Calculated properties

Task: estimate the VASP (PBE-MBD) result for the system CFBr₃.
Answer: lattice energy (U) 35.5 kJ/mol and molar volume Vm 86.0 cm³/mol

Q: What does our DFT code (PBE-D3) give for the system SnHBr(CH₃)₂?
A: The lattice energy (U) is 77.9 kJ/mol and the molar volume Vm is 82.0 cm³/mol.

Task: estimate the DFT code (PBE-D3) result for the system GeHBr(CH₃)₂.
Answer: lattice energy (U) 61.3 kJ/mol and molar volume Vm 81.1 cm³/mol

Task: estimate the VASP (vdW-DF2) result for the system GeH₃I.
Answer: lattice energy (U) 54.0 kJ/mol, molar volume Vm 65.6 cm³/mol and density ρ 3.09 g/cm3